Calculated properties

Formula, Space group, System, Functional, Remark, Result
ScPtPdIn, No. 216, -, optB88-vdW, -, mean atomic volume 17.8 Å³ per atom
KTlBa2Br6, No. 146, -, r²SCAN+rVV10, -, direction-averaged hole mass m_h (harmonic mean) 5.381 mₑ
CdVO3, No. 63, -, SOGGA, -, max. atomic spin moment m_s 0.965 Bohr magnetons
TiCu2Zn, F-43m, -, SevenNet-0 (machine-learned potential), without LO-TO splitting, highest optical phonon frequency at Γ 218 cm-1
FeIr4Ge3, No. 123, -, HSEsol, -, magnetic moment per atom 0.55 Bohr magnetons per atom
HgZnTe2, No. 122, under an applied pressure of 4.5 GPa, DFT-LDA, without LO-TO splitting, highest optical phonon frequency at Γ 224 cm-1
LuZr3N4, No. 65, -, MACE-MPA-0 (machine-learned potential), -, E_f -1.81 eV per atom
PbHg2MgTe2S2, No. 5, -, hybrid DFT (HSE06), doubtful: it includes the strain energy of another functional's geometry, mixing energy relative to PbHg2MgTe4 and PbHg2MgS4 in the I-4 structure 8.981 meV/atom